a-SiO2 with 4.1 surface OH sites per nm², band of the symmetric Si-O stretch of O bonded to C and Si (mixed with the Si-C stretch of CH2 bonded to C and Si; one mode per cell) at the reacting site after the step O-H* + Si(nPr)(OMe)3 → O-Si(nPr)(OMe)2* + MeOH, supercell cross-section 1.5 nm² by rev-vdW-DF2 (remark: such values missed their lab check in r2SCAN+rVV10; one small patch, and a learned potential made the glass; the product may have lower forms) => harmonic vibrational wavenumber ν̃ 779 cm-1
polar o-phase HfO2 (Pca21, No. 29) with S at an anion-site fraction of 3.12%, fully relaxed Hf32O62S2 supercell, single-domain, x_1 along the long axis and x_3 along P, with P referenced to fluorite by LDA (remark: not checked against measurements) => piezoelectric charge coefficient (d33) -3.4 pm/V, piezoelectric charge coefficient (d31) -0.7 pm/V, piezoelectric charge coefficient (d32) -2.0 pm/V, piezoelectric charge coefficient (d15) -1.4 pm/V, piezoelectric charge coefficient (d24) 8.4 pm/V, d33,f piezo coefficient of a clamped thin film (c-axis direction) -4.37 pm/V
In2O3 (amorphous), O atom (bonded to 3 In; 3.32 Å from the defect) at an O vacancy (charge +2; the missing O was bonded to 3 In; nearest metals In at 2.3 Å, In at 2.4 Å, In at 3.3 Å, In at 3.4 Å and In at 4.0 Å) by LAK on r2SCAN geometries (remark: such values missed their lab check; a learned potential made the glass; includes a lasting rearrangement of the glass) => ¹⁷O NMR quadrupolar coupling parameter C_Q 4.92 MHz
SiC (polytype 4H, P63mc) with 7.6×10²⁰ cm⁻³ of Pb impurities at 1.56% occupancy of the C sublattice, neutral dopant in a periodic supercell, hexagonal site with 4 Si neighbors, undoped r2SCAN lattice parameters, 3m site symmetry, without SOC by LAK on r2SCAN geometries (remark: not checked against measurements; another form is close in energy, and other methods may prefer it) => host-band free-carrier count per dopant 0.00
initially bare (110) surface of rutile SnO2 after exchanging 7.0 oxygen atoms per square nanometer for 2 bromine atoms apiece, reaction O(surface) + Br2(g) → 2 Br(surface) + 1/2 O2(g), 1.29 nm^2 surface supercell by HSE06//r2SCAN+rVV10 (remark: not checked against measurements; a rebuilt layer, which a real surface needn't reach; sensitive to the slab's thickness) => average ΔE of reaction over the coverage range from zero to the present coverage 0.80 eV
WC [P-6m2], free-standing 0.71 nm thick (0001) film, 5 atomic layers, both faces W-terminated, with 6.8 Cl atoms/nm² adsorbed in an ordered layer on the top face by RPBE on rescaled r2SCAN geometries => density of states at the Fermi energy per conductor atom 0.541 states/(eV atom)
HfB2 (hafnium diboride) [#191], Os diffusion by exchange with a vacancy, substituting for Hf, as a complex with a vacant Hf site by r²SCAN (remark: not checked against measurements; an upper bound; activation energies built on it missed their lab check) => migration energy in the (001) plane 5.59 eV, upper-bound activation energy for migration in three dimensions 8.88 eV, E_saddle,max (solute hops) − E_min (solute–vacancy pair) 4.31 eV
bare Rh(111) surface, Cl atom (bonded to Si, and to Rh of the surface; one of 3 alike) of intact adsorbed SiHCl3, surface coverage 1.01 nm⁻² by r2SCAN ΔSCF on r2SCAN+rVV10 geometries (remark: its lab check passed, but had no case like this; at best metastable, as a reacted form is lower) => Cl 2p3/2 core-level binding energy relative to EF (calibrated against one experimental peak) 200.49 eV
Al3GaP4 [#215], Si interstitial, alloy with ordered site occupancies, growth conditions best suited to forming the defect, μ_Si − μ_Si(elemental) = 0 eV by r2SCAN with HSE06 band edges (remark: a lower state may be missing; an unsure finite-size correction; not checked against measurements) => formation energy at the VBM for charge state +3 1.20 eV
PtSi [Pnma], free-standing 1.45 nm thick (010) film, 8 atomic layers by RPBE on rescaled r2SCAN geometries (remark: not checked against measurements) => excess energy with respect to bulk at 0 K 0.164 eV per atom, excess energy normalized by the nominal surface area at 0 K 1.23 J m⁻²
hydroxylated m-HfO2(-111) with terminal and bridging OH coverages of 2.3 and 2.3 nm⁻², C atom (bonded to 3 H and N) of intact adsorbed MeNH2, surface coverage 0.76 nm⁻² by r2SCAN ΔSCF on r2SCAN+rVV10 geometries (remark: its lab check passed, but had no case like this) => BE(C 1s) relative to E_vac of the surface prior to adsorption (single-line experimental calibration) 291.22 eV
aqueous conversion of [Hf(C6H5O)(OH)3(H2O)2] (distorted octahedral, singlet, ligand bound by 1 phenolic O) to [Hf(C6H5O)(OH)3(H2O)3] (pentagonal bipyramidal, singlet, ligand bound by 1 phenolic O), balanced by liquid water; ligand, in any protonation state: phenolate by PBE0-D3(BJ)/SMD//B3LYP-D4 with no outer waters (remark: not checked against measurements) => standard Gibbs energy change at 25 °C 31.4 kJ/mol
gaseous 1-methylcyclopentadiene (MeCpH), C atom (bonded to 3 H and C), isolated molecule by CCSD(T) with a fixed core hole on r2SCAN+rVV10 geometries => ΔBE(C 1s) vs. gas-phase CH4 (reference C bonded to 4 H) -0.10 eV
amorphous In-Zn oxide (In:Zn = 1:2), O atom (neighbours Zn at 1.94 Å (which has 4 O), Zn at 2.03 Å (5 O), In at 2.11 Å (5 O), Zn at 2.11 Å (3 O); 2.76 Å from the defect) at interstitial H (charge -1; as H on metal; nearest metals Zn at 1.6 Å, Zn at 1.9 Å, In at 2.2 Å, Zn at 3.0 Å and In at 3.4 Å) by r2SCAN ΔSCF (remark: not checked against measurements; a learned potential made the glass; usually not the lowest form at this charge; without the cell's charged background, about 0.2 eV higher per unit of positive charge) => O 1s core-level shift (CLS) from the mean O binding energy in the pristine film 0.13 eV
shorted capacitor of polar (Pca21) Hf0.5Zr0.5O2 (001) on Ti-ended TiN(111) and under Nb-ended NbN(111), 8 cation planes thick, ordered alloy, rock-salt TiN and rock-salt NbN strained to fit the film, abrupt single-domain model, polarization counted from cubic fluorite, polarized toward the top interface by PBEsol on r2SCAN+rVV10 geometries (remark: the same calculation in HSE06 missed its lab check; an electrode reconstructed; a band edge may be pinned at the Fermi level; electrons in the film probably pin an interface's barrier) => electron barrier height for polarization directed away from the interface 0.71 eV, electron injection barrier at the electrode to which the polarization points 0.30 eV, hole barrier Φh at the interface with negative bound polarization charge 3.31 eV, hole SBH at the interface on the head side of the polarization vector 3.72 eV
ZrN (zirconium(III) nitride) [#225], randomly placed Ti atoms on Zr sites, concentration 6% on the zirconium sublattice, 2.9 per 100 sites overall by LDA on PBEsol geometries => g(EF), electronic density of states per atom at the Fermi level 0.34 states/(eV atom)
HfZrO4 (hafnium zirconate) [#7], S atom occupying an O lattice site, O site, 2 Hf + 1 Zr neighbours at a mean 2.11 Å, net moment 1 μB at charge +3 and 0 μB at charge +2, metastable form at charge +2 by HISS (remark: one charge is never the lowest (negative U); the carrier changes its orbital on the way; the host also self-traps holes; such barriers missed their lab check, and real ones can be far lower) => nonradiative hole capture barrier in the Marcus approximation, charge state +2 before capture 0.01 eV
hydroxylated α-Al2O3(0001), with 15.3 bridging OH per nm², band of the Hf-O stretch of O bonded to two Al and Hf (mixed with the Al-O stretch of O bonded to two Al and Hf; one mode per cell) at the reacting site before the step O-H* + O-HfCl3* → (O)2HfCl2* + HCl (earlier: HfCl4 binds at O-H and loses Cl as HCl), 1.4 nm² cell by GGA-PBEsol (remark: not checked against measurements; rough, from few k-points) => in-plane IR intensity per cell (x + y) 350 km/mol
amorphous indium gallium zinc oxide with an atomic ratio of In:Ga:Zn = 4:1:1, O atom (bonded to 2 In and 1 Ga; 3.12 Å from the defect) at interstitial H (charge -1; as a hydroxyl; nearest metals Zn at 2.4 Å, In at 2.7 Å, In at 3.1 Å, Ga at 3.1 Å and Ga at 3.2 Å) by r²SCAN (remark: such values missed their lab check; a learned potential made the glass; it may ionize in a larger cell; metals trap two of the electrons, and in HSE06 such forms are almost never as stable as charge +1; includes a lasting rearrangement of the glass) => ¹⁷O NMR quadrupolar coupling parameter C_Q 6.03 MHz, asymmetry parameter of the nuclear quadrupole interaction 0.29
migration of germanium in the plane of the coincidence interface between Cu(111) and the Ti-terminated (111) face of TiN, domain-matched at 4:3 surface unit cells, 30° twist, TiN carrying strains of -2.4% and -2.4% by r²SCAN (remark: this method missed its lab check; an idealized interface; may depend on the cell's width) => migration energy of the Ge interstitial or interstitialcy along [-101] 0.54 eV, migration energy of the Ge interstitial or interstitialcy along [1-21] 0.54 eV
the reaction SiH3CH3* → CH3* + SiH3* on Si-terminated tetragonal WSi2(112) precovered with 8.0 Cl per nm², 1.24 nm² cell by harmonic transition-state theory on rev-vdW-DF2 (remark: this method missed its lab check on clean surfaces' barriers; the surface itself rearranges; the layer rearranges into a lower form than its reference; the layer has a lower arrangement that the search missed; counts from the reactant's rearranged layer; the top may be too high, as its layer is in a higher form than the reactant's; may include a further rebuilding of the surface; only an estimate, as no saddle converged) => log10 of the forward rate constant in s⁻¹ at 200 °C -22.4, log10 of the forward rate constant in s⁻¹ at 300 °C -16.8, log10 of the forward rate constant in s⁻¹ at 400 °C -12.8
an extra Ni atom in amorphous Zr2Al2O7, charge +1, Fermi level at mid-gap, mean over cells' lowest sites by PBEsol on r2SCAN geometries (remark: not checked against measurements; a learned potential made the glass) => heat of solution relative to bulk Ni 1.36 eV, solution energy relative to a free Ni atom -4.10 eV
bare TiN(100), surface Ti atom (bonded to 5 N, and to F of the adsorbate; 0.2 Å above the adsorbate-free surface's top heavy atom; one of 3 alike) beside reacted SF4 (split into FS (on Ti) and 3 × F (on Ti)), coverage 0.86 per nm² by RPBE ΔSCF on r2SCAN+rVV10 geometries (remark: its lab check passed, but had no case like this; its calibration, in a metal, may not carry over; other products may be lower) => Ti 2p3/2 core-level binding energy relative to EF (calibrated against one experimental peak) 455.64 eV
reaction Ir(MeCp)(cod)* → Ir(cyclo[CCH2CH2CHCHCH2CH2CH])(MeCp)* + H* on Ir(111) precovered with 5.6 CO per nm², 1.61 nm² cell, cod: 1,5-cyclooctadiene by harmonic transition-state theory on RPBE//rev-vdW-DF2 (remark: any barrier to entering the layer is left out; may be too fast, as any rise to the separated fragments isn't counted) => log10 of the reactive sticking coefficient at 300 °C, neglecting site blocking by the layer -25.5